## Ga2SSeTe (Cc), (010) surface, 13.7 Å film
sX-LDA results
calculated minimum direct energy gap: 1.351 eV

## Mg₂HgZnS₄ (P3m1)
SG4 results
calculated minimum direct energy gap: 1.107 eV

## InAlSe₂(100) surface (C2/c), 12.0-Å-thick slab
HISS results
calculated minimum direct energy gap: 0.721 eV

## Pb2SnSeTe2 (P3m1), (11-20) surface, 6.7 Å film
optB86b-vdW results
calculated minimum direct energy gap: 0.875 eV

## KO(110) surface (Cmce), 4.8-Å-thick slab
PBEsol+D3(BJ) results
calculated minimum direct energy gap: 1.164 eV

## AgPb₂ClBr₄(100) surface (C2/m), 11.9-Å-thick slab
HSE results
calculated minimum direct energy gap: 3.091 eV

## Al2BP2As (I-4m2)
HSEsol results
calculated minimum direct energy gap: 1.561 eV
hole effective mass (harmonic mean over directions): 0.296 m_0

## SbAt₃ (R-3), sheet, number of layers: 3
rVV10 results
calculated minimum direct energy gap: 1.442 eV